{"compound": "hydroxyl-terminated wurtzite ZnO(0001) with bridging OH at a surface density of 5.6 nm⁻²", "system": "surface Zn atom (bonded to 3 O, and to O of the adsorbate; 1.4 Å below the adsorbate-free surface's top heavy atom) beside intact adsorbed acetylacetone (enol), surface concentration Γ = 0.92 nm⁻²", "method": "PBEsol ΔSCF on r²SCAN+rVV10 geometries", "remark": "the slab has an unscreened polarization field; the slab's own field lowers the top's lines by roughly 0.2 eV against the substrate's; its calibration, in a metal, may not carry over; at best metastable, as a reacted form is lower; a bond of the surface opens", "Zn 2p3/2 BE (vs. E_vac of the adsorbate-free surface, one-point calibration to experiment) [eV]": 1024.44}